1. reaction MoH2Cp2* → MoH2(Cp)* + (Cp)* on Mo(321) precovered with 1.8 (Cp) per nm², 1.67 nm² cell: optB88-vdW//rev-vdW-DF2 (remark: the same calculation in rev-vdW-DF2 missed its lab check on clean surfaces' barriers; the barrier may be far too high, as the path may not begin at the reactant's lowest pose; any barrier to entering the layer is left out) transition-state energy referenced to the vapor-phase reactant -2.68 eV
2. elementary step H2O* ⟶ OH* + H* on a Ru(10-15) surface precovered with 2,4-dimethylpentadienyl (C7H11) at 1.2 nm⁻², 1.69 nm² cell, dmpd: 2,4-dimethylpentadienyl: r2SCAN+rVV10//rev-vdW-DF2 (remark: the same calculation in rev-vdW-DF2 missed its lab check on clean surfaces' barriers; any barrier to entering the layer is left out) transition-state energy referenced to the vapor-phase reactant -0.35 eV